DFT results

## CrGeSTe (space group R-3m, No. 166)
r2SCAN results
remark: doubtful: it relaxed to a cell whose proportions differ from the given one's by over 8%
magnetization M: 1.00 μB/atom

## GeCu2O4 (space group C2/c)
PBEsol results
magnetization M: 0.00 μB/atom